Formula & Symmetry & System & Theory & Remark & ΔE_f [eV/atom] \\
\hline
Al2In4SbPAs4 & Cm & - & DFT-HSE06 & - & -0.4 \\
Ag2CdSe2SnTe2 & Aem2, no. 39 & - & PET-OMat-S (machine-learned potential) & - & -0.2 \\
Ti5NbIr6 & Immm & - & vdW-DF3-opt2 & doubtful: it includes the strain energy of another functional's geometry & -0.9 \\
Ti3Ni4 & I4/mmm & - & r2SCAN+rVV10 & - & -0.3 \\
ZrWNbC3 & P3m1 & - & DFT-PBEsol & - & -0.5 \\
Co4NiRu & P-6m2, no. 187 & - & PET-OMat-S (machine-learned potential) & - & 0.1 \\
Sc3SbIn2F14 & Imm2 & - & DFT-r2SCAN & - & -3.4 \\
CuLa3 & Imm2, no. 44 & - & PET-OMat-S (machine-learned potential) & - & 0.0 \\
Hg2MgS2Se4Zn3 & Cm, no. 8 & - & PET-OMat-S+D3(BJ) (machine-learned potential) & - & -0.6 \\
CaS3Sn2 & P-3m1, no. 164 & - & OFR2 & - & -1.0 \\
Co3Si & Pm-3m & spins ferromagnetic & optB86b-vdW & - & -0.3 \\
In2Se & C2/m & - & DFT-PBEsol & - & -0.2 \\